First-principles data

tetragonal LiWF₅ (P4/n) | r2SCAN+U | volume: 13.6 Å³/atom
orthorhombic LiNi₃O₄ (Cmmm) | r2SCAN+U | volume: 8.8 Å³/atom